Calculated properties

HSE06@PBE gives ordered Sn0.5Ge0.5Sb2Te4 (#12) (remark: doubtful: the step to a band edge, which was taken from another method's bands, may not hold here) a calculated bandgap energy of 0.28 eV.
PBE+D3(BJ) gives AlInCdS4 (#160) a calculated bandgap energy of 0.87 eV. Experiment gives AlInCdS4 (hexagonal) a band gap of 3.2 eV.
HSE06@PBE predicts that P-AuBr has a calculated bandgap energy of 2.45 eV.
PBEsol predicts that cubic AgCs2SbCl6 has a calculated bandgap energy of 1.13 eV.
HSE06@PBE gives the (11-20) facet of MgSiN2 (#156) (slab thickness = 9.3 Å) a calculated bandgap energy of 3.00 eV. When bulk MgSiN2 (Pna21) is measured, the band gap is 5.6 eV (X-ray emission and absorption).
HSE06@PBE gives the (010) facet of ordered Al0.25Ga0.75As (#8) (slab thickness = 4.0 Å) a calculated bandgap energy of 2.52 eV. When Al0.25Ga0.75As (alloy, F-43m) is measured, the band gap is 1.81 eV (film, 300 K, direct, reflectivity).
PBE predicts that the (110) facet of SiO2 (#20) (slab thickness = 4.3 Å) has a calculated bandgap energy of 5.63 eV. When bulk SiO2 (amorphous) is measured, the band gap is 8.9 eV (approximate).
PBEsol+D3(BJ) predicts that the (110) facet of rutile GeO2 (#136) (slab thickness = 12.5 Å) has a calculated bandgap energy of 1.37 eV. Measurements on bulk GeO2 (rutile, P42/mnm) find a band gap of 4.68 eV.